First-principles data

Q: What does HSE06 give for S substituting for I (site 2 of 2) in Na5BrI4 [I4/mmm] (1 in 12)?
A: The cell length a is 4.514 Å, the c is 31.70 Å, the mean dopant–neighbour distance over the 6 closest atoms is 3.035 Å and the ΔV/V (per-atom volumes) is -1.626 %.

Q: What does TASK give for monoclinic Pt₅Ag₃ [C2/m]?
A: The near-Fermi-level density of states (DOS, window half-width ≈ 0.4 eV) is 0.807 states/eV per atom.

Q: What does AM05 give for a neutral Al vacancy in theta-Al2Cu [I4/mcm] (24-atom cell)?
A: The near-Fermi-level density of states (DOS, window half-width ≈ 0.4 eV) is 0.365 states/eV per atom.

Q: What does PBEsol+U give for a film with its surfaces parallel to the (010) planes of Zr₂O (around 8 angstroms thick, outermost zirconium swapped out for hafnium)?
A: The near-Fermi-level density of states (DOS, window half-width ≈ 0.2 eV) is 1.015 states/eV per atom.

Q: What does PBEsol give for InGaZnO4 [R3m]?
A: The theoretical largest spacing between adjacent energy levels near the Fermi level is 1.150 eV and the theoretical electronic gap between occupied and empty levels is 1.150 eV.
Experiment gives InGaZnO4 (R-3m) a band gap of 3.5 eV (single crystal).

Task: estimate the r2SCAN result for orthorhombic YLuCl₃F₃ [Fmm2].
Answer: ΔE_f -3.44 eV per atom

Q: What does LDA give for a Ge-for-P substitution (site 4 of 4) in orthorhombic In₂GaP₃ [Pmm2] (1 of 12 replaced) (remark: doubtful)?
A: The total spin moment per cell is 0.000 Bohr magnetons and the highest spin moment of any atom is 0.000 Bohr magnetons.

Q: What does PBEsol give for a Pb-for-Fe substitution in orthorhombic FeVO₄ [Pnc2] (1 of 4 replaced) (remark: not the ground state)?
A: The near-Fermi-level density of states (DOS, window half-width ≈ 0.4 eV) is 0.364 states/eV per atom, the spin polarisation near the Fermi level is -73.83 %, the total spin moment per cell is 14.02 Bohr magnetons and the highest spin moment of any atom is 3.701 Bohr magnetons.